DFT results

* Ta7Fe6 (space group R-3m), -0.8% biaxial strain in the (0001) plane: CHGNet 0.3.0 (machine-learned potential) volume per atom 14.6 Å³/atom
* WMoN2 (space group P-3m1), +1% biaxial strain in the (0001) plane: PBEsol DOS near EF (about ±0.2 eV) 0.431 states/eV per atom, average Fermi velocity 7.385 10⁵ m/s, total energy per atom referenced to zero strain 4.154 meV per atom, mean biaxial stress (tension positive) 6.694 GPa